DFT results

| crystal | symmetry | theory | remark | highest optical phonon frequency at Γ [1/cm] |
|---|---|---|---|---|
| InSr3O | Pm-3m | DFT (PBEsol) | without LO-TO splitting | 223 |